Simulation summary

HSE06 predicts that the (010) surface of LiLa2ReO6 (P21/c) (11.3 Å film) (remark: doubtful: differences from other cells or methods may come from unequal k-meshes, smearings or other settings) has a largest local spin magnetic moment μ_spin of 1.649 Bohr magnetons. r²SCAN+D3(BJ)-ATM predicts that Ba2LaRuS2O4 (I4/mmm) (remark: not the ground state) has a largest local spin magnetic moment μ_spin of 1.692 Bohr magnetons. r2SCAN predicts that a vanadium-on-cadmium substitution in zinc blende CdS (#216) (sublattice concentration 1/16) has a largest local spin magnetic moment μ_spin of 2.373 Bohr magnetons. r2SCAN gives the (11-20) surface of MgSnCoF6 (P312) (5.3 Å film) a largest local spin magnetic moment μ_spin of 2.606 Bohr magnetons. r2SCAN gives a tetragonal ErSF(100) slab (#129) (film thickness 3.7 Å) (remark: not the ground state) a largest local spin magnetic moment μ_spin of 2.900 Bohr magnetons. HSE06 gives a beta-BiFeO₃(100) slab (#62) (film thickness 5.5 Å) (remark: not the ground state; doubtful: the result may have an error that comes from the set-up or the analysis) a largest local spin magnetic moment μ_spin of 3.992 Bohr magnetons. r2SCAN predicts that cubic Rb₂CaNiF₆ (#225) has a largest local spin magnetic moment μ_spin of 1.765 Bohr magnetons. rVV10 predicts that Ni substituting for Ti in TiBr2I (Cmcm) (1 in 8) has a largest local spin magnetic moment μ_spin of 1.244 Bohr magnetons. r2SCAN predicts that monoclinic CrF₅ (#15) has a largest local spin magnetic moment μ_spin of 0.883 Bohr magnetons. HSE06+D3(BJ) gives monoclinic VSn₂PtS₈ (#8) a largest local spin magnetic moment μ_spin of 1.117 Bohr magnetons. HISS predicts that a (010) surface slab of Fe₂P₂O₇ (~12 Å thick, outermost Fe replaced by Cr) has a largest local spin magnetic moment μ_spin of 3.584 Bohr magnetons. r2SCAN predicts that a rhombohedral ZnRhF₆(101̄0) slab (#148) (film thickness 5.8 Å) has a largest local spin magnetic moment μ_spin of 0.581 Bohr magnetons. WC gives cubic Ca₂NiO₄ (#227) a largest local spin magnetic moment μ_spin of 1.944 Bohr magnetons. HSE06 gives a trigonal BaMnPtO₆(112̄0) slab (#149) (film thickness 10.2 Å) a largest local spin magnetic moment μ_spin of 2.678 Bohr magnetons. PBEsol gives the (100) surface of Mn3Ga2Al (Cmmm) (7.6 Å film) a largest local spin magnetic moment μ_spin of 2.878 Bohr magnetons. HSE06+D3(BJ) gives monoclinic VSnSe₄ (#12) a largest local spin magnetic moment μ_spin of 1.469 Bohr magnetons. r2SCAN predicts that a rhenium-on-vanadium substitution (Re_{V}) in monoclinic CaV₂O₆ (#12) (with 16.7% rhenium) has a largest local spin magnetic moment μ_spin of 0.534 Bohr magnetons. rVV10 predicts that a sheet of NpI3 (Cmcm) (1 layer) has a largest local spin magnetic moment μ_spin of 3.846 Bohr magnetons. HSEsol predicts that a monoclinic RuInO₄(001) slab (#13) (film thickness 10.4 Å) (remark: not the ground state) has a largest local spin magnetic moment μ_spin of 1.686 Bohr magnetons. HSEsol predicts that a monoclinic KFeCl₄(001) slab (#14) (film thickness 4.9 Å) has a largest local spin magnetic moment μ_spin of 4.010 Bohr magnetons. HLE16 gives orthorhombic Li₂MnBr₂Cl₂ (#25) a largest local spin magnetic moment μ_spin of 4.649 Bohr magnetons. HSE06 gives PuO (R-3m) a largest local spin magnetic moment μ_spin of 4.410 Bohr magnetons. HSE06 predicts that a neutral nickel antisite on the iron site (NiFe) in cubic Sr₂FeNiO₆ (#225) (40 atoms/cell) has a largest local spin magnetic moment μ_spin of 3.324 Bohr magnetons. LDA gives La3CrAlS7 (P63) (remark: doubtful: the moment doesn't fit the electron count, so bands are partly filled on this k-mesh) a largest local spin magnetic moment μ_spin of 3.215 Bohr magnetons.